First-principles data

r2SCAN meta-GGA predicts that Mg2Cu [I4/mcm] has a width of hyperbolic range of 0.00 eV and a mean interband ε2 from 800 to 2500 nm of 53.